DFT results

formula; system; functional; remark; ΔE_ads (negative means binding) [eV]
AlMe2Cl adsorbed on α-cristobalite SiO2(101) with 2.4 OSiMe3 and 2.4 OH per nm²; coverage 0.61 per nm², intact; RPA@PBEsol//r2SCAN+rVV10; "not checked against measurements; distant slab atoms move, so it may depend on the cell's size; one of several forms of this termination; counts from the monomer, though the vapour can be largely dimers"; -0.90
iPrOH adsorbed on amorphous Al2O3 with 7.2 OH per nm²; coverage 0.90 per nm², intact; r2SCAN+rVV10; "not checked against measurements; one small patch, and a learned potential made the glass; the surface is metastable, as it has a lower form"; -1.24
acetic acid adsorbed on Si(100)-(2×1), with one OH and one H on each dimer, and every OH on the same side of the row; coverage 0.85 per nm², intact; HSE06-D3//r2SCAN+rVV10; "not checked against measurements; at best metastable, as a reacted form is lower in r2SCAN+rVV10"; -0.78
H2S on O-precovered Mo(110) (half monolayer, threefold hollows, 2×1 periodicity); coverage 0.89 per nm², intact; RPA@PBEsol//r2SCAN+rVV10; "not checked against measurements; at best metastable, as a reacted form is lower in r2SCAN+rVV10"; -0.65